Computed values

Calculations on Zn substituting for Ga in ZrAuGa [Pnma] (1 in 8) with HSE06 (remark: doubtful: the cell isn't fully relaxed) yield a ΔE_sub of 1.28 eV. Calculations on the (11-20) surface of AlGaN2 [P3m1] (6.3 Å film) with PBEsol yield an EA of 3.65 eV. Calculations on Hf2In5 [#127] with r²SCAN yield an electronic density of states near the Fermi level (within about 0.4 eV) of 0.479 states/eV per atom. With HLE17, we obtain for Cu_{Si} in ε-iron monosilicide [#198] (1 out of 16) (remark: doubtful: the moment doesn't fit the electron count, so bands are partly filled on this k-mesh) a M_tot per cell of 20.58 μ_B and a maximum site-projected spin moment of 2.141 μ_B. Calculations on neutral V_{Mg} in Ba2Mg3Ag [#166] (relative to the pure elements, supercell of 24 atoms) with r²SCAN yield a formation energy of 0.73 eV. With r²SCAN, we obtain for neutral Ca_{Cu} in A-site-ordered perovskite CaCu3Mn4O12 (relative to the pure elements, supercell of 40 atoms) (remark: doubtful: the cells may be in different spin or electronic states, so their differences needn't come from the stated change) a formation energy of -4.82 eV. Calculations on Hf2CrN3 [#139] with r²SCAN yield a ΔHf of -1.53 eV atom⁻¹. Calculations on Fe_{Hf} in OII-hafnium dioxide (1 out of 8) with DD-RSH-CAM yield a calculated E_gap (HOMO-LUMO) of 2.333 eV, a M_tot per cell of 4 μ_B and a maximum site-projected spin moment of 3.754 μ_B. With MACE-MPA-0 (machine-learned potential), we obtain for a (100)-oriented surface of WRuNi2 [#139] (5.4 Å thick film) a surface energy of 2.75 J/m2. Calculations on a (11-20)-oriented surface of PdNi3GeSi [#156] (4.0 Å thick film) with HSEsol yield a calculated band gap of 0.00 eV. Calculations on the (0001) surface of ScFe6Ge4 [R-3m] (6.5 Å film) with r²SCAN+rVV10 (remark: not the ground state) yield an E_vac − EF of 5.28 eV. With PBEsol, we obtain for the (111) surface of Pd2Ni6N [Fm-3m] (12.7 Å film) an electronic density of states near the Fermi level (within about 0.2 eV) of 1.373 states/eV per atom. With HSE06, we obtain for Mg3SSe2 [Immm] a calculated band gap of 2.89 eV. With PBEsol, we obtain for a (100)-oriented surface of Fe8Pt [#139] (17.1 Å thick film) an E_vac − EF of 4.08 eV. Calculations on Sn_{Si} in Hf5Si3 [#193] (1 out of 18) with PBEsol yield a ΔE_sub of 1.24 eV. Calculations on a (100)-oriented surface of PdZrAs2 [#129] (13.5 Å thick film) with r²SCAN yield an electronic density of states near the Fermi level (within about 0.2 eV) of 0.544 states/eV per atom. Calculations on Br_{Te} in Pt2Bi3Te [#147] (1 out of 6) with r²SCAN yield a cell parameter a of 8.103 Å, a cell parameter along the c axis of 5.687 Å, an average nearest-neighbor distance at the 3-coordinate dopant site of 2.663 Å and a change in cell volume per atom of -0.356 %. With r²SCAN, we obtain for CdHgZnS3 [#4] a cell parameter a of 7.011 Å, a length of lattice vector b of 6.601 Å and a cell parameter along the c axis of 7.014 Å. Calculations on a (11-20)-oriented surface of Cd2Zn3STe4 [#160] (8.6 Å thick film) with HSE06 yield a surface energy of 0.14 J/m2. With r²SCAN, we obtain for a (100)-oriented surface of KCdAs [#129] (11.3 Å thick film) an IP of 3.46 eV. With MS0, we obtain for a (110)-oriented surface of TiTaCo2 [#123] (4.0 Å thick film) a calculated band gap of 0.00 eV. Calculations on neutral V_{Ga} in MgLaCuGa [#216] (relative to the pure elements, supercell of 32 atoms) with optPBE-vdW (remark: doubtful: it includes the strain energy of another functional's geometry) yield a formation energy of 1.03 eV. Calculations on a (100)-oriented surface of CaIrB [#12] (10.5 Å thick film) with HISS yield an electronic density of states near the Fermi level (within about 0.2 eV) of 0.240 states/eV per atom. With r²SCAN, we obtain for CaAl4 [I4/mmm] a cell parameter a of 4.331 Å, a cell parameter along the c axis of 11.20 Å, a mass density of 2.340 g/cm³, an avg. NN distance rNN of 2.742 Å and a shortest interatomic contact of 2.549 Å. In the lab, CaAl4 (I4/mmm) shows a = 4.36 Å (BaAl4 type). In the lab, CaAl4 (phase not stated) shows a density of 2.33 g/cm³ (X-ray density).